Calculated properties

r²SCAN predicts that cubic Be3HgTe4 in P-43m has a formation energy of -0.3 eV/atom. r²SCAN predicts that a Li atom occupying a Zn lattice site (Li_Zn) (site 1 of 4) in monoclinic Cd4Zn4S7Te in Pm (sublattice concentration 1/8) (remark: doubtful) has a computed widest gap near the Fermi level of 1.295 eV. r²SCAN gives a C atom occupying a Se lattice site (C_Se) in zinc-blende ZnSe in F-43m (sublattice concentration 1/16) a lattice constant a of 5.596 Å, a mean distance from the doped site to its 4 nearest neighbours of 1.993 Å and a change in volume per atom of -3.636 %. HSE03 predicts that a neutral missing C atom (V_C) (site 3 of 3) in orthorhombic Hf3Ti2C5 in Immm (30-atom supercell) has a density of states within about 0.4 eV of the Fermi level of 0.138 states/eV per atom. r²SCAN predicts that the (100) facet of monoclinic FeNi4Al in C2/m (thickness t = 7.6 Å) has a net magnetic moment of 0.8 μB/atom. r²SCAN gives an Ag atom occupying a Pt lattice site (Ag_Pt) (next to 6 Co, 4 Pd and 2 Pt) in orthorhombic Co5Pt2Pd in Pmm2 (sublattice concentration 1/8) a density of states within about 0.4 eV of the Fermi level of 0.813 states/eV per atom, a spin polarisation near the Fermi level of -64.09 %, a net spin moment of the cell of 43.05 μB and a largest spin moment on one atom of 2.123 μB. r²SCAN gives a neutral missing Ca atom (V_Ca) in tetragonal Ca2Rh in I4/mcm (supercell of 24 atoms, under calcium-rich conditions) a formation energy of 2.0 eV. r²SCAN gives monoclinic HgTl2SnI4 in C2/m a computed widest gap near the Fermi level of 1.778 eV and a computed gap between filled and empty levels of 1.778 eV. r²SCAN gives the (11-20) facet of hexagonal Ti4AlC2S in P-6m2 (thickness t = 4.7 Å) a density of states within about 0.2 eV of the Fermi level of 0.664 states/eV per atom. SevenNet-l3i5 (machine-learned potential) predicts that monoclinic Ir2P3N in P21 (remark: doubtful: it relaxed to a cell whose proportions differ from the given one's by over 8%) has a shear modulus (Hill average) of 56.64 GPa, a Young's modulus (Hill average) of 151.8 GPa, a highest zone-centre vibration of the computed cell of 841.0 cm⁻¹, an energy of mixing from IrN2 and IrP2 in the P21/c structure of 126.5 meV/atom, a Poisson's ratio (Hill average) of 0.340 and a longitudinal speed of sound in a polycrystal of 4.989 km/s. r²SCAN+rVV10 gives rhombohedral Mg2IrInO6 in R3 (remark: not the ground state) a largest spin moment on one atom of 1.180 μB. optB86b-vdW gives triclinic NaMg7C12 in P-1 (far configuration) (remark: doubtful: it includes the strain energy of another functional's geometry) an interaction energy of the pair (negative for attraction) of -0.225 eV. GGA-PBEsol gives a 2D slab of monoclinic HfSnS4 in P21/m (1 ML) an electron affinity of 5.2 eV. BEEF-vdW predicts that the (101) surface of Ti6CSb2 in Fm-3m (19.1 Å film) has a density of states within about 0.2 eV of the Fermi level of 1.065 states/eV per atom. HSE predicts that the (100) surface of In2PAs in Pmn21 (10.6 Å film) has a computed smallest direct gap of 1.527 eV. r²SCAN predicts that a neutral missing Cr atom (Va_Cr) (site 1 of 3) in tetragonal V4Cr3Ga in P4/mmm (32-atom supercell) has a mean outward shift of the defect site's first shell of neighbours of -0.044 Å and a largest shift of a host atom of 0.047 Å. EV93 gives a sheet of UB2O6 in C2/c (1 layer) an electron affinity of 5.0 eV. HISS gives the (100) facet of tetragonal Ba2Fe2OSe2F2 in I4/mmm (thickness t = 6.2 Å) a net magnetic moment of 0.8 μB/atom. r²SCAN predicts that AlGa7C6 in Pm has an onset of strong absorption (10 per μm) of 2.743 eV, a reflectance at 589 nm of 31.30 %, a refractive index at 589 nm of 3.535, an extinction coefficient at 589 nm of 0.127, a refractive index at 193 nm of 2.571 and an extinction coefficient at 193 nm of 2.144. TASK gives a Ge atom occupying a Se lattice site (Ge_Se) in zinc-blende MgSe in F-43m (sublattice concentration 1/27) a net spin moment of the cell of 1.982 μB and a largest spin moment on one atom of 0.662 μB. r²SCAN gives orthorhombic Zr2ZnSi in Amm2 a lattice constant a of 3.775 Å, a lattice constant b of 3.847 Å, a lattice constant c of 10.13 Å, a density of 6.227 g/cm³, a mean distance to the nearest neighbour of 2.613 Å and a shortest distance between two atoms of 2.441 Å. r²SCAN gives the (11-20) facet of trigonal Li2BaCaP2 in P-3m1 (thickness t = 8.8 Å) a surface energy of 0.7 J/m2. GGA-PBEsol gives monoclinic HfZr4TiN6 in Pm a density of states within about 0.4 eV of the Fermi level of 0.341 states/eV per atom. HSE gives a W atom occupying a vanadium lattice site (W_V) in orthorhombic CaV2O5 in Pmmn (sublattice concentration 1/8) (remark: doubtful: the run may have ended in a false, metastable or unconverged electronic or spin state) a computed widest gap near the Fermi level of 1.335 eV, a computed gap between filled and empty levels of 0.000 eV, a net spin moment of the cell of 0.000 μB and a largest spin moment on one atom of 1.074 μB.